Simulation summary

AlGaN4SiZn in Pc
functional: r2SCAN+rVV10
density: 4.86 g/cm³
energy above competing phases: -2 meV/atom
cohesive energy: 5.17 eV/atom

ClFO2V2 in I4/m
functional: r2SCAN+U
calculated least direct gap: 0.69 eV

B2LaRh2 in Fddd
functional: DFT-r2SCAN
volume: 15.1 Å³ per atom

Ag3PSe4 in C2
functional: DFT-HSE06
calculated least direct gap: 1.78 eV